formula & symmetry & case & method & remark & electron affinity χ [eV] \\
\hline
orthorhombic Bi2 Li9 Sb1(001) surface & Immm, No. 71 & 14.0 Å slab & GGA-PBEsol & - & 3.1 \\
trigonal Br1 Cd1 I1 & P3m1, No. 156 & ultrathin sheet, number of layers: 1 & r2SCAN+rVV10 & doubtful & 3.8 \\
KI (potassium iodide) & - & (001) slab, around 10 Å in thickness & GGA-PBEsol & - & 1.7 \\
orthorhombic Mg1 Pb1 S2(010) surface & Pmmn, No. 59 & 14.2 Å slab & r2SCAN meta-GGA & - & 3.1 \\
2H delafossite copper indium oxide(112̄0) surface & - & 5.0 Å slab & LDA+U & - & 4.8 \\
monoclinic Bi1 Br1 Cd1 S2(110) surface & C2/m, No. 12 & 7.8 Å slab & GGA-PBE & - & 4.2 \\
triclinic Pd1 Pt1 S2 Se2 & P1̄, No. 2 & ultrathin sheet, number of layers: 1 & rev-vdW-DF2 & - & 4.3 \\
trigonal S1 Se1 Zr1 & P3m1, No. 156 & ultrathin sheet, number of layers: 1 & r2SCAN+D3(BJ) & doubtful & 5.1 \\
Sb (elemental antimony) & - & (112̄0) slab, ≈11 Å thick, Sb → As substitution at the outermost Sb sites & GGA-PBE & doubtful: the k-points may have missed a band edge, or a crossing of bands & 4.7 \\
trigonal Br1 P1 Ti1 & P3m1, No. 156 & ultrathin sheet, 5 ML & rVV10 & doubtful & 4.3 \\
tetragonal Ge2 Si1 Sn1(110) surface & I4̄2d, No. 122 & H-terminated 8.3 Å slab & DFT-LDA & - & 3.7 \\
Sb4Se3Te3 & C2/m & sheet, 1 layer & PBE+D3 & - & 4.3 \\